Within r²SCAN+rVV10, a-TiO2–Al2O3–La2O3 (77.3 mol% TiO2, 14.7 mol% Al2O3, 8 mol% La2O3) (remark: a learned potential made the glass; this method failed its lab check; its conductivities tend to be low) is found to have a Allen-Feldman thermal conductivity (100 K) of 0.467 W/(m K), a Allen-Feldman thermal conductivity (150 K) of 0.704 W/(m K), a Allen-Feldman thermal conductivity (200 K) of 0.881 W/(m K), a Allen-Feldman thermal conductivity (250 K) of 1.01 W/(m K), a Allen-Feldman thermal conductivity (400 K) of 1.22 W/(m K) and a Allen-Feldman thermal conductivity (500 K) of 1.29 W/(m K).